DFT results

[harmonic transition-state theory on r²SCAN+rVV10//rev-vdW-DF2] reaction Ti(N(CH3)2)2Cl2* → Ti(N(CH3)2)2Cl* + Cl* on N/Ti-terminated TiN(100) (remark: the same calculation in rev-vdW-DF2 missed its lab check on barriers): log10 kf(200 °C) in s⁻¹ = 1.2, log10 kf(300 °C) in s⁻¹ = 3.3, log10 kf(400 °C) in s⁻¹ = 4.9, common logarithm of the rate constant of the back reaction in s⁻¹ per site, at 300 °C and unit coverages = 10.0, base-10 logarithm of the reactive sticking coefficient at 300 °C = 0.0